## skippenite (Bi2Se2Te) (R-3m, No. 166), S substituting for Te (S(Te)), 1 in 7
r²SCAN+D3(BJ) results
unit-cell edge length a: 4.216 Å
lattice constant c: 29.83 Å
average nearest-neighbor distance at the 6-coordinate dopant site: 3.088 Å
atomic volume change ΔΩ/Ω0: -1.361 %

## AlSc3O6 (C2/m, No. 12), Y substituting for Sc (Y(Sc)) (5-fold site), 1 in 12
PET-OMat-S (machine-learned potential) results
energy of substitution: -0.48 eV

## Cs2NbCl4I2 (I4/mmm), (100) surface, 15.4 Å film
DFT-r2SCAN results
calculated E_gap: 0.00 eV

## Al4PtCa (Cmcm, No. 63), (1 1 0) surface, 4.0 Å film
PET-OMAD-S (machine-learned potential) results
E_surf: 1.23 J/m²

## RuCo6 (R-3), (10-11) surface, 4.1 Å film
PBEsol+DMFT results
maximum dynamically screened moment of a d shell in the paramagnetic state: 1.532 μ_B
maximum short-time (τ = 0) d-shell moment: 1.862 μ_B
quasiparticle mass enhancement: 3.499

## WTa4C5, (100) surface slab, about 14 Å thick ({211} on the underlying cubic axes), with Hf for the outermost Ta
DFT-PBEsol results
mean NN distance: 2.137 Å
thickness excluding van der Waals radii: 12.43 Å
first-neighbor distance from a substitutional site to the film's host atoms: 2.137 Å

## InLa3Mg2 (P4/mmm, No. 123), (1 1 0) surface, 13.8 Å film
DFT-r2SCAN results
density of states within about 0.2 eV of the Fermi energy: 0.960 states/eV per atom

## GaNiLa (P6_3/mmc, No. 194), (11-20) surface, 8.5 Å film
DFT-HSE06 results
calculated E_gap: 0.00 eV

## ZrIBr2 (Ama2, No. 40), Cl substituting for I (Cl(I)), 1 in 8
DFT-r2SCAN results
remark: doubtful: the cells may differ in a second way, such as a distortion that only some of them made, so their differences needn't come from the stated change
density of states within about 0.4 eV of the Fermi energy: 0.302 states/eV per atom

## AlKS2 (C2, No. 5), Pb substituting for Al (Pb(Al)) (site 2 of 2), 1 in 8
DFT-PBEsol results
total spin moment ms of the cell: 1 μ_B
maximum local spin moment: 0.215 μ_B

## beta-distrontium silicate (P2_1/c, No. 14), S substituting for O (S(O)) (site 3 of 4), 1 in 16
DFT-HSE06 results
calculated max. energy gap near EF: 5.628 eV
calculated ε(lowest unoccupied) − ε(highest occupied): 5.628 eV

## IrNb (P4/mmm, No. 123), vanadium substituting for Nb, 1 in 16
DFT-HSE06 results
energy of substitution: -0.09 eV

## Sn2ZrHfS8 (P2/m, No. 10)
r²SCAN0 results
calculated max. energy gap near EF: 1.669 eV
calculated ε(lowest unoccupied) − ε(highest occupied): 1.669 eV

## AlGa3N3As (Pm, No. 6), neutral N-site vacancy (V(N)) (site 4 of 6), 32-atom cell
DFT-HSE06 results
density of states within about 0.4 eV of the Fermi energy: 0.073 states/eV per atom

## Au4Fe15AlZr4 (R3m, No. 160)
PBEsol+DMFT results
maximum dynamically screened moment of a d shell in the paramagnetic state: 1.695 μ_B
maximum short-time (τ = 0) d-shell moment: 2.317 μ_B

## Al2Fe3Si (P6_3/mmc, No. 194), (10-10) surface, 12.4 Å film
DFT-r2SCAN results
E_surf: 1.92 J/m²

## AlIn2VO6 (R3, No. 146)
AK13 results
maximum local spin moment: 1.938 μ_B

## Li3Na5 (Im-3m, No. 229)
PET-OMat-S (machine-learned potential) results
B0: 9 GPa

## Sn2Si6C7Ge (R3m, No. 160), neutral Ge-on-C antisite (Ge(C)) (site 7 of 7), 48-atom cell
DFT-HSE06 results
density of states within about 0.4 eV of the Fermi energy: 0.081 states/eV per atom

## Al7Ag2Y2Sr (C2/m, No. 12), neutral Y-on-Ag antisite (Y(Ag)), 36-atom cell, from the pure elements
DFT-HSE06 results
remark: doubtful: it includes the strain energy of another functional's geometry
defect formation energy: 1.34 eV

## Mg2C (P-3m1)
DFT-r2SCAN results
density of states within about 0.4 eV of the Fermi energy: 0.293 states/eV per atom

## V4SiSb2 (I4/mcm, No. 140), (1 0 1) surface, 6.3 Å film
DFT-PBEsol results
E_surf: 1.85 J/m²

## MnP-type RhSb, (0 0 1) surface, 12.6 Å film
HSEsol results
density of states within about 0.2 eV of the Fermi energy: 0.289 states/eV per atom

## PdHfSi (Pnma, No. 62), neutral native Pd interstitial (Pd(i)), 24-atom cell, from the pure elements
optB88-vdW results
remark: doubtful: it includes the strain energy of another functional's geometry
defect formation energy: 4.60 eV

## molybdenum mononitride (MoN) (Pm-3m, No. 221), C substituting for N (C(N)), 1 in 12
DFT-PBEsol results
energy of substitution: 2.49 eV

## Sc3Pt2Sn3 (P31m), neutral Sc vacancy, 24-atom cell, from the pure elements
DFT-PBEsol results
defect formation energy: 2.63 eV

## IrSr3C3P2N (Pm, No. 6)
rVV10 results
remark: doubtful: it includes the strain energy of another functional's geometry
formation energy: -0.45 eV per atom

## silver iron oxide (AgFeO2) (C2/c, No. 15)
HISS results
remark: doubtful: the run may have ended in a false, metastable or unconverged electronic or spin state
maximum local spin moment: 0.949 μ_B

## CoCu2Ba2O2S2 (I4/mmm, No. 139), neutral Cu-site vacancy (V(Cu)), 36-atom cell, from the pure elements
vdW-DF2 results
remark: doubtful: it includes the strain energy of another functional's geometry
defect formation energy: -0.31 eV

## Ni3CoFe2 (Cmmm, No. 65), neutral Co-site vacancy (V(Co)), 36-atom cell
DFT-HSE06 results
density of states within about 0.4 eV of the Fermi energy: 0.303 states/eV per atom
spin polarization P close to the Fermi level: -26.65 %
total spin moment ms of the cell: 59.66 μ_B
maximum local spin moment: 3.373 μ_B

## Ir2La7Te2 (Imm2, No. 44), neutral Te-on-Ir antisite (Te(Ir)), 33-atom cell
mBEEF results
density of states within about 0.4 eV of the Fermi energy: 0.998 states/eV per atom

## AlIn4P2Sb3 (Cm, No. 8), (0 1 0) surface, 8.7 Å film
SevenNet-l3i5 (machine-learned potential) results
E_surf: 0.38 J/m²